Task: estimate the vdW-DF3-opt2 result for ZrPCl (Pmmn).
Answer: E_exfol 17.4 meV/Å²

Q: What does r²SCAN give for gadolinium titanium tantalate (P312)?
A: The magnetic moment per atom is 0.78 μ_B/atom.

Task: estimate the r²SCAN result for YbAgSb (Pnma).
Answer: enthalpy of formation -0.77 eV per atom

Q: What does a test of r2SCAN+rVV10's magnetic order (no splitting calculated) give for potassium hexafluoroosmate(V) (R-3)?
A: The mean altermagnetic spin-splitting energy calculated with the HSE06 hybrid functional is 0.000 eV.

Task: estimate the a study of an altermagnet's splitting in HSE06 (with r2SCAN's k-mesh correction) result for Tl2FeVS4 (P4222) (remark: from a coarse k-mesh).
Answer: mean altermagnetic spin-splitting energy calculated with the HSE06 hybrid functional 0.094 eV

Task: estimate the r²SCAN result for Ag2Ca(CO3)2 (R-3).
Answer: enthalpy of formation -1.54 eV per atom

Q: What does r²SCAN give for Ba4Mn2Fe2O9 (P2)?
A: The maximum local magnetic moment is 3.52 μB, the volume magnetization μ0M is 0.00 T and the magnetic energy difference ΔE = E_other − EFM (lowest-energy other order) is -260 meV per magnetic atom.

Q: What does r²SCAN give for Hf4Ni3Au (Amm2)?
A: The theoretical Eg is 0.00 eV.